Computed values

## SrV2O5 (Pmmn)
r²SCAN+U results
net magnetization: 0.0 Bohr magnetons per atom

## Co2 Er2 U1 (C2/m, no. 12)
r²SCAN results
remark: 4f moments left out; the magnetic order is undecided
maximum local moment m_max: 0.74 μ_B
saturation magnetization: 0.07 T
Fermi-level spin polarization magnitude: 8 %
energy gain of the FM state over the most stable alternative spin configuration: -15 meV per magnetic atom

## MgPt2Al (Fm-3m), (221) surface
r²SCAN results
E_surf: 1.3 J/m2

## BaPd3Ga2 (P6/mmm), (11-22) surface
r²SCAN results
E_surf: 1.1 J/m2